Simulation summary

amorphous indium zinc oxide with an atomic In:Zn ratio of 5:1, In atom (bonded to 5 O at 2.08 to 2.34 Å), defect-free, quenched sample 6
functional: r²SCAN with semicore states
remark: such values missed their lab check, which had only other elements; a learned potential made the glass
quadrupole coupling C_Q of ¹¹⁵In: 164 MHz

amorphous In-Zn oxide (In:Zn = 2:1), In atom (bonded to 6 O; 3.90 Å from the defect) at interstitial H (charge -1; as H on metal; nearest metals In at 1.8 Å, In at 2.1 Å, In at 2.4 Å, Zn at 3.0 Å and Zn at 3.1 Å)
functional: HSE06 on r²SCAN geometries
remark: such values missed their lab check, which had only other elements; a learned potential made the glass; usually not the lowest form at this charge; the sign means little, as η is near 1
quadrupole coupling C_Q of ¹¹⁵In: -199 MHz

amorphous In-Ga oxide (In:Ga = 2:1), In atom (bonded to 5 O at 2.04 to 2.32 Å), defect-free, quenched sample 7
functional: r²SCAN with semicore states
remark: such values missed their lab check, which had only other elements; a learned potential made the glass
quadrupole coupling C_Q of ¹¹⁵In: 170 MHz